First-principles data

r²SCAN+rVV10 with HSE06 band edges predicts that I4/m Nb21S8(100) on Fm-3m CaO(100) (remark: this method failed a lab check: a barrier's change between two metals on one substrate) has an electron barrier of 1.36 eV and a hole barrier of 3.95 eV. r²SCAN with HSE06 band edges gives TiSi2 on AlP(001) (remark: this method failed a lab check: a barrier's change between two contacts on one III–V crystal; this method failed a lab check: a barrier's change between two nitrides or other such compounds on Si or Ge) an electron barrier of 0.628 eV and a hole barrier of 1.63 eV. r²SCAN+rVV10 with HSE06 band edges gives the V(110)/orthorhombic perovskite-structured LaScO3(100) interface an electron barrier of 1.27 eV. r²SCAN+rVV10 with HSE06 band edges gives the Rh(001)/monoclinic tungsten trioxide-structured WO3(−101) interface an electron barrier of 0.0736 eV.